DFT results

Formula & Symmetry & System & Method & Result \\
\hline
NaAsSeTe & R3m & lattice parameters set to NaSbSeTe values & HSE06@PBE & calculated band gap 1.01 eV \\
AlN & - & - & PET-MAD-S 1.6+D3(BJ) (machine-learned potential) & lowest optical phonon at the zone centre (negative if imaginary) 248.9 cm⁻¹ \\
ordered Cd$_{0.8}$Hg$_{0.2}$Se & I$\bar{4}$m2 & - & LDA & calculated smallest direct gap 0.210 eV \\
HfCoNiSi$_{2}$ & Cccm & - & AM05 & density of states within about 0.4 eV of the Fermi level 0.593 states/eV per atom \\